r²SCAN gives the (100) surface of Ba10Au5Al [Fmm2, orthorhombic] a work function of 2.65 eV. r²SCAN gives LaY3Sb4 [Pm-3m] a volume of 31.4 Å^3/atom. r²SCAN predicts that CoAu2AlO4 [R-3m, rhombohedral] has a magnetic moment per atom of 0.00 Bohr magnetons per atom. isotropic Eliashberg theory in r2SCAN predicts that Cu3SiH [Pm-3m, cubic] (spin-orbit: if heavy) has an isotropic Eliashberg Tc (r2SCAN, SOC-corrected where applicable) of 2.4 K. AMSET without the carriers' screening of phonons (r2SCAN's bands fitted to HSE06's, with spin-orbit coupling) predicts that cinnabar HgTe [P3121] (temperature: 300, bands: hse06, carriers: electrons, doping: 19) has a Seebeck coefficient calculated with AMSET at 300 K and an electron concentration of 10¹⁹ cm⁻³ of -184 μV K⁻¹, an n-type PF_max at 300 K calculated with AMSET of 16.6 μW/(cm K²), an AMSET power factor at 300 K and optimal electron doping along the most favourable axis of 29.3 μW/(cm K²), an n-type power factor anisotropy at 300 K (AMSET, best-axis peak over worst-axis value at the same doping) of 2.6 and a maximum n-type thermoelectric figure of merit at 300 K for an assumed κL of 0.23. PBEsol predicts that NaSc2ZrO2N2 [R-3m, rhombohedral] (wavelength: 633, thickness: 10) has a difference in %R between polarizations (λ = 633 nm) of 36 points. r²SCAN gives Mg7Cd3Se2S8 [P3m1] a volume of 24.1 Å^3/atom. r2SCAN+U predicts that the (20-1) surface of NiV2O6 [C2/m, monoclinic] has a surface energy of 0.85 J m⁻².